- regular Al-O bond near the interface of Al2O3 on Al0.25Ga0.75N(0001), 1.6 Å into the amorphous Al2O3 from interface 1, the Ga face, (0001), of Al0.25Ga0.75N against Al2O3, total charge 0, reaction: Al-O + H2 → Al-H + H-O: RPBE (remark: one path at one site in one model; not checked against measurements) E_a,fwd 0.49 eV
- N dangling bond (backed by two Si) near the interface of Si₄O₅N₂ on Si(001), 3.7 Å into the amorphous Si4O5N2 from interface 2, total charge 0, reaction: N-H → bare N + H on a nearby anion: HSE06 (remark: one path at one site in one model; not checked against measurements) E_a,fwd 2.94 eV, reverse barrier 0.36 eV, E_FS − E_IS 2.58 eV
- non-defect Zn-O bond near the interface of a-InGaZnO₄ covered by a-SiO₂, 0.6 Å into the amorphous SiO2 from interface 1, total charge 0, reaction: Zn-O + HF → Zn-F + H-O: r²SCAN (remark: one path at one site in one model; not checked against measurements) E_a,fwd 1.16 eV, reverse barrier 0.09 eV, E_FS − E_IS 1.07 eV
- N vacancy near the interface of Si₃N₄ deposited on the polar faces of GaN, 1.5 Å into the amorphous Si3N4 from interface 1, the Ga face, (0001), of GaN against Si3N4, total charge +1, reaction: the N vacancy + H2 → 2 H on its cations: HSE06 (remark: one path at one site in one model; the bonds that change differ from those named; not checked against measurements) E_a,fwd 0.61 eV, reverse barrier 1.00 eV, E_FS − E_IS -0.39 eV
- a regular O atom near the interface of amorphous HfO2 on amorphous In3GaZn2O8, 3.9 Å into the amorphous In3GaZn2O8 from interface 2, total charge +1, reaction: O-H → H on another O, sought towards the channel's middle: r²SCAN (remark: one path at one site in one model; not checked against measurements) E_a,fwd 0.18 eV
- near-interface oxygen vacancy in a-HfO₂/a-InGaZnO₄, 2.6 Å into the amorphous InGaZnO4 from interface 2, total charge +2, reaction: H in the O vacancy + H on a nearby anion → the vacancy + H2: HISS (remark: one path at one site in one model; the H2 is bound to the site; a doubtful saddle; no saddle lies above both ends; not checked against measurements) E_a,fwd 1.75 eV
- silicon dangling bond with two Si neighbors and one O neighbor, near the interface of a HfO₂/SiO₂ bilayer on Si(001), 0.6 Å into the Si from interface 1, the upper (001) face of Si against SiO2, total charge 0, reaction: Si• + H2O → Si-OH + H: RPBE (remark: one path at one site in one model; the released atom ends up bonded, not free; an end point may not be fully relaxed; not checked against measurements) E_a,fwd 1.97 eV, reverse barrier 0.59 eV, E_FS − E_IS 1.39 eV
- O vacancy near the interface of orthorhombic Hf₀.₅Zr₀.₅O₂(100) on amorphous SiO₂, 5.0 Å into the amorphous SiO2 from interface 1, total charge 0, reaction: Si-Si + H2 → Si-H + H-Si: HISS (remark: one path at one site in one model; may include a change elsewhere in the stack; not checked against measurements) E_a,fwd 2.23 eV, reverse barrier 3.03 eV, E_FS − E_IS -0.79 eV
- an O vacancy near the interface of Al2O3 on cation-terminated In0.5Ga0.5As(001), 5.8 Å into the amorphous Al2O3 from interface 1, the upper cation-terminated (001) face of In0.5Ga0.5As against Al2O3, total charge +2, reaction: H in the O vacancy + H on a nearby anion → the vacancy + H2: HSE06 (remark: one path at one site in one model; not checked against measurements) E_a,fwd 0.48 eV, reverse barrier 0.04 eV, E_FS − E_IS 0.44 eV
- N dangling bond (backed by two Si) near the interface of Si₃N₄ on Si(001), 1.6 Å into the amorphous Si3N4 from interface 2, total charge 0, reaction: N• + H2 → N-H + H: HISS (remark: one path at one site in one model; the bonds that change differ from those named; the released atom ends up bonded, not free; a carrier stays in the bands, so the reacting atoms have another charge; not checked against measurements) E_a,fwd 0.37 eV, reverse barrier 0.68 eV, E_FS − E_IS -0.31 eV
- near-interfacial oxygen vacancy in the SiO₂/GaN(11̄00) system, 0.7 Å into the amorphous SiO2 from interface 1, total charge +1, reaction: H in the O vacancy → the vacancy + H on a nearby anion: r²SCAN (remark: one path at one site in one model; not checked against measurements) E_a,fwd 1.43 eV, reverse barrier 0.34 eV, E_FS − E_IS 1.09 eV
- a Si dangling bond (backed by three Si) near the interface of SiO2 on Si(001) (model 3), 0.8 Å into the Si from interface 2, total charge +1, reaction: Si-H + H on an anion → bare Si + H2: HISS (remark: one path at one site in one model; the H2 is bound to the site; the reactants have a lower arrangement; the same calculation in HSE06 missed its lab check) E_a,fwd 0.37 eV, E_FS − E_IS 0.06 eV
- near-interface Ge dangling bond backed by three Ge, Al₂O₃ on Ge(001), 0.6 Å into the Ge from interface 2, the lower (001) face of Ge against Al2O3, total charge +1, reaction: Ge-H + H on an anion → bare Ge + H2: r²SCAN (remark: one path at one site in one model; a doubtful saddle; no saddle lies above both ends; the reactants have a lower arrangement; a lower spin state wasn't relaxed; not checked against measurements) E_a,fwd 1.89 eV
- a regular Si-O bond near the interface of SiO2 on Si0.75Ge0.25(001) strained to Si, 0.6 Å into the Si0.75Ge0.25 from interface 1, total charge 0, reaction: Si-O + H2 → Si-H + H-O: HISS (remark: one path at one site in one model; the reactants have a lower arrangement; not checked against measurements) E_a,fwd 2.44 eV, E_FS − E_IS 1.64 eV
- Si•(Si₂Ge) dangling bond near the SiO₂/Si₀.₅Ge₀.₅(001) interface with the Si₀.₅Ge₀.₅ held to the Si in-plane lattice, 0.8 Å into the Si0.5Ge0.5 from interface 2, total charge 0, reaction: Si• + H2 → Si-H + H: HSE06 (remark: one path at one site in one model; the released atom ends up bonded, not free; this method missed its lab check) E_a,fwd 1.05 eV
- As dangling bond (backed by two Ga and one As) near the interface of Al2O3 on As-terminated GaAs(001), 1.2 Å into the GaAs from interface 1, the upper As-terminated (001) face of GaAs against Al2O3, total charge +1, reaction: As-H + H in a bond of the channel → bare As + H2: r²SCAN (remark: one path at one site in one model; a route with other bond changes is lower; the bonds that change differ from those named; not checked against measurements) E_a,fwd 1.96 eV